At the r2SCAN level, Y$_3$HfAl$_8$ in P3m1, trigonal shows a mean interband ε2 from 800 to 2500 nm of 37.

At the r2SCAN level, Sc$_2$MgAu$_4$Sn in R$\bar{3}$m, rhombohedral shows a mean interband ε2 from 800 to 2500 nm of 44.

According to r2SCAN+rVV10, SrAuBi$_2$ in Cmcm, orthorhombic has a mean interband ε2 from 800 to 2500 nm of 33.

At the r2SCAN level, ScCo$_2$IrB in P4/mmm, tetragonal shows a mean interband ε2 from 800 to 2500 nm of 24.

At the r2SCAN level, Y$_3$Au$_2$Zn$_2$Si$_4$ in Immm, orthorhombic shows a mean interband ε2 from 800 to 2500 nm of 24.

At the r2SCAN level, UCoSn in P$\bar{6}$2m, hexagonal shows a mean interband ε2 from 800 to 2500 nm of 27.

According to r2SCAN+rVV10, SrLaSe$_2$ in P4/mmm, tetragonal has a mean interband ε2 from 800 to 2500 nm of 0.65.

According to r2SCAN, ZrPtCuSi$_2$ in I$\bar{4}$m2, tetragonal has a mean interband ε2 from 800 to 2500 nm of 32.

At the r2SCAN level, SrNb$_2$Ir$_2$ in I4/mmm, tetragonal shows a mean interband ε2 from 800 to 2500 nm of 28.

According to r2SCAN, Zr4RhCd in P4/mmm has a mean interband ε2 from 800 to 2500 nm of 36.

According to r2SCAN, SrTaRh$_2$ in P4/mmm, tetragonal has a mean interband ε2 from 800 to 2500 nm of 30.

At the r2SCAN level, Np$_2$N in P$\bar{3}$m1, trigonal shows a mean interband ε2 from 800 to 2500 nm of 37.